DFT results

| compound | space group | case | method | result |
|---|---|---|---|---|
| In₅GaSbBi₅ | No. 25 | +2% uniaxial strain along [010] | PBE+D3(BJ) | DOS near EF (about ±0.4 eV) 0.379 states/eV per atom; elastic strain energy 1.580 meV per atom; uniaxial stress (tension positive) 0.917 GPa |
| BaMnZn₂ | No. 123 | spins alternating (110) planes | PBE | DOS near EF (about ±0.4 eV) 0.899 states/eV per atom; largest on-site spin moment 3.621 μ_B; E − EFM (FM-initialized reference) 151.2 meV per Mn atom |